Crystal	Space group	System	Method	Remark	Smallest-magnitude principal value of the ¹⁷⁷Hf hyperfine tensor [MHz]	Intermediate-magnitude principal value of the ¹⁷⁷Hf hyperfine tensor [MHz]	Hafnium-177 hyperfine interaction tensor eigenvalue farthest from zero [MHz]
o-HfO2	Pca21	missing O atom neighboring a C dopant on an O site, charge +1, spin 1/2, on the O site with 4 Hf at a mean 2.18 Å and the O site with 4 Hf at a mean 2.18 Å, about C1 symmetry, nucleus: Hf with 7 O at 2.02 to 2.25 Å, 4.45 Å from the atom with the most spin	HSE06	this charge is never the stable one; the electron may be partly the host's own; the isotropic part lacks core polarization	16.8	17.0	21.4
HfZrO4	Pc	C on O's site next to Y on Zr's site, polar orthorhombic phase, Hf and Zr in alternate (001) planes, charge 0, spin 1/2, on the O site with 2 Hf and 1 Zr at a mean 2.11 Å, about C1 symmetry, nucleus: Hf with 6 O at 2.05 to 2.24 Å and 1 C at 2.17 Å, 2.17 Å from the atom with the most spin	HSE06	this charge is never the stable one; the isotropic part lacks core polarization	-13.5	-13.6	-15.4
hafnon (HfSiO4)	-	P dopant on a Si site neighboring a F dopant on an O site, charge -1, spin 1/2, about C1 symmetry, nucleus: Hf with 8 O at 2.04 to 2.29 Å, 3.46 Å from the atom with the most spin	HSE06	this charge is never the stable one; the isotropic part lacks core polarization	-4.38	-4.65	-5.09
wurtzite AlN	-	missing Al atom neighboring a Hf dopant on an Al site, charge +1, spin 3/2, about Cs symmetry, nucleus: Hf with 4 N at 1.96 to 2.07 Å, part of the defect, 4.47 Å from the atom with the most spin	HSE06	the ground state is unsure; the isotropic part lacks core polarization	-1.95	-2.68	-3.06